{"formula": "gas-phase reaction BFCl2 → BFCl + Cl", "xc": "PBE0-D3(BJ)", "interatomic distance from boron to the chlorine atom of the leaving ligand in the reactant [Å]": 1.739, "total bond order to the leaving ligand (Wiberg-Mayer analysis)": 1.21, "relaxed force constant (1/compliance constant) of the scissile bond [N/m]": 370, "net charge on the dissociating ligand in the undissociated reactant from Bader analysis [e]": -0.70, "vertical electronic dissociation energy (unrelaxed fragments) [kJ/mol]": 506}
{"formula": "gas-phase reaction BEtCl2 → BEtCl + Cl", "xc": "PBE0-D3(BJ)", "interatomic distance from boron to the chlorine atom of the leaving ligand in the reactant [Å]": 1.754, "total bond order to the leaving ligand (Wiberg-Mayer analysis)": 1.21, "relaxed force constant (1/compliance constant) of the scissile bond [N/m]": 336, "net charge on the dissociating ligand in the undissociated reactant from Bader analysis [e]": -0.71, "vertical electronic dissociation energy (unrelaxed fragments) [kJ/mol]": 512}
{"formula": "gas-phase reaction BCl2(OiPr) → BCl(OiPr) + Cl", "xc": "PBE0-D3(BJ)", "interatomic distance from boron to the chlorine atom of the leaving ligand in the reactant [Å]": 1.765, "total bond order to the leaving ligand (Wiberg-Mayer analysis)": 1.12, "relaxed force constant (1/compliance constant) of the scissile bond [N/m]": 320, "net charge on the dissociating ligand in the undissociated reactant from Bader analysis [e]": -0.71, "vertical electronic dissociation energy (unrelaxed fragments) [kJ/mol]": 505}